Calculated properties

Crystal  Symmetry  Functional  Remark  Formation enthalpy [eV/atom]
Y2Pd6Sb3  P-62m  optB86b-vdW  doubtful: it includes the strain energy of another functional's geometry  -0.64
strontium chromium rhenium oxide (Sr2CrReO6)  Fm-3m  r²SCAN  doubtful: it includes the strain energy of another functional's geometry  -2.59